Calculated properties

SrCaHfZrO6 (I-4, No. 82) by r²SCAN+rVV10 (remark: doubtful: it includes the strain energy of another functional's geometry) -> SrCaHf2O6–SrCaZr2O6 mixing energy (I-42m endmembers as reference) 0.180 meV per atom